Simulation summary

trigonal TaNb2N3 (space group P-3m1, no. 164) by DFT (PBE) => formation energy -0.96 eV/atom
tetragonal HfZrSe4 (space group P-4m2, no. 115) by PET-OMat-S (machine-learned potential) => volume 24.4 Å³/atom
hexagonal chromium antimonide (space group P6_3/mmc, no. 194), initially wurtzite by DFT (PBE) => density of states within about 0.4 eV of the Fermi level 0.513 states/eV per atom, spin polarisation near the Fermi level 73.88 %, largest spin moment on one atom 3.160 μB, energy relative to the P63/mmc structure 306.4 meV/atom; vs measured: CrSb (B8_1 (NiAs type), P63/mmc): ordered moment 2.7 μB (for Cr, given as 2S, below Neel point, neutron diffraction)
tetragonal CaTi2Ga2 (space group P4/nmm, no. 129), fixed CaTi2Pb2 cell by DFT (PBE) (remark: doubtful) => net magnetic moment 0.36 μB/atom
Ge2SSe, sheet, +1% biaxial strain in its plane by DFT (PBE) (remark: doubtful: it relaxed to a cell whose proportions differ from the given one's by over 8%) => energy relative to the unstrained cell 1.281 meV/atom, mean in-plane stress, positive in tension 0.472 N/m
rhombohedral Cr2OSe (space group R-3m, no. 166), fixed Mn2OSe cell by DFT (PBE) => net magnetic moment 1.84 μB/atom
rhombohedral AuGaNBr (space group R3m, no. 160), fixed AuGaNCl cell by r2SCAN meta-GGA => mean distance to the nearest neighbour 2.363 Å, mean distance from the Br site to its 6 nearest neighbours 2.875 Å
tetragonal In3P2As (space group I-4m2, no. 119) by rev-vdW-DF2 => volume 27.4 Å³/atom
tetragonal HfVN2 (space group P4/mmm, no. 123), nonmagnetic calculation by DFT-LDA (remark: doubtful: it includes the strain energy of another functional's geometry) => energy relative to the ferromagnetic start -7.36 meV per V atom
zinc-blende SiGe by GFN1-xTB (tight binding) => volume 23.1 Å³/atom
In2PAs (space group P3m1), -0.5% uniaxial strain along [0001] by HSE06@PBE => theoretical smallest direct gap 0.815 eV
trigonal HgZnS2 (space group P3m1, no. 156) by Stillinger-Weber (force field) => elastic constant C44 22.95 GPa